GGA-PBEsol run on tetragonal Hg4Po2SSe (I-4) finished: C44 = 18.11 GPa, Poisson's ratio νH in the Hill approximation = 0.379, polycrystalline longitudinal sound velocity = 2.650 km s⁻¹, aggregate shear-wave velocity VS = 1.171 km s⁻¹, Debye characteristic temperature from elastic data = 124.0 K